Calculated properties

DFT (PBE) predicts that a neutral S vacancy in LiCrSSe in R3m (28-atom cell) has a net spin magnetic moment per cell of 23 Bohr magnetons and a maximum local spin moment of 3.071 Bohr magnetons. DFT (PBEsol) gives rutile GeO2 in P42/mnm a theoretical energy gap of 1.56 eV. Measurements on it find a band gap of 4.68 eV (rutile). r2SCAN meta-GGA predicts that CuInSnGeO6 in R3 has a ρ of 6.708 g/cm^3, an average nearest-neighbor distance of 1.968 Å, an a of 5.224 Å, a unit cell dimension c of 14.64 Å, a mean Sn–neighbor distance (6 nearest neighbors) of 2.074 Å and a mean Ge–neighbor distance (6 nearest neighbors) of 1.932 Å. PET-MAD-S 1.6 (machine-learned potential) gives a (11$\bar{2}$0)-oriented surface of AsGa$_{3}$Sb$_{2}$ in P3m1 (film thickness 4.2 Å) a surface energy of 0.47 J/m². MACE-MPA-0 (machine-learned potential) gives a neutral O monovacancy (4-fold site) in YAP (AlO$_{3}$Y) (40-site supercell, all Δμ = 0 relative to the elemental phases) a formation energy E$_{f}$ of 6.96 eV. HSE06@PBE predicts that a (11$\bar{2}$0)-oriented surface of GaInP$_{2}$ in P3m1 (film thickness 8.0 Å) has a CBM depth below vacuum of 3.49 eV. DFT-LDA gives Sc3InAl2N6 in Cm (remark: doubtful: it includes the strain energy of another functional's geometry) a formation energy of -1.58 eV per atom. PW91 gives Cd$_{2}$HgS$_{2}$Se$_{3}$Zn$_{2}$ in Cm (remark: doubtful: it includes the strain energy of another functional's geometry) a formation energy of -0.60 eV per atom. r2SCAN+D3(BJ) gives AlAsIn$_{2}$Sb$_{2}$ in Imm2 (remark: doubtful: it includes the strain energy of another functional's geometry) a formation energy of -0.27 eV per atom. DFT (PBE) gives a (110)-oriented surface of CN$_{4}$Ta$_{2}$V$_{3}$ in I4/mmm (film thickness 6.3 Å) (remark: doubtful: it includes the strain energy of another functional's geometry) a surface energy of 1.22 J/m². DFT-LDA predicts that Cd incorporated on the Ga sublattice in beta-GaSe (site fraction 1/16) (remark: doubtful: the moment doesn't fit the electron count, so bands are partly filled on this k-mesh) has a net spin magnetic moment per cell of 0.524 Bohr magnetons and a maximum local spin moment of 0.030 Bohr magnetons. DFT (PBE) gives FeMnNi$_{2}$PdPt$_{3}$ in Amm2 a volume of 13.8 A^3/atom. DFT (PBEsol) predicts that Bi incorporated on the Nb sublattice in CrNNb in P4/nmm (doped with 12.5% bismuth) has a DOS within ~0.4 eV of E$_{F}$ of 0.453 states/eV per atom. r2SCAN meta-GGA gives CHfZr in Pmn2$_{1}$ a DOS within ~0.2 eV of E$_{F}$ of 0.594 states/eV per atom. r2SCAN meta-GGA predicts that the (11-20) surface of Cd2SSe in P3m1 (6.3 Å film) has an average nearest-neighbor distance of 2.525 Å, a geometric slab thickness excluding atomic radii of 4.690 Å and a min. internuclear distance of 2.462 Å. SCAN gives SSe$_{3}$Ta$_{2}$ in Pm a DOS within ~0.2 eV of E$_{F}$ of 0.635 states/eV per atom.